First-principles data

[r2SCAN meta-GGA] rhombohedral GaInO4Zn (R3m, no. 160), point defect Mn_Zn, ordered model, charge +3, 2 unpaired electrons: Mn off-site displacement Δr = 0.03 angstrom